Simulation summary

C on Si's site near the interface of SiO2 on the polar faces of 4H-SiC, 5.8 Å into the 4H-SiC from interface 1, the Si face, (0001), of 4H-SiC against SiO2, at a site bonded to 4 C | DFT-r2SCAN (remark: one site in one model; shallow levels aren't counted) | thermodynamically stable charge state over the entire 4H-SiC band gap: 0.00 e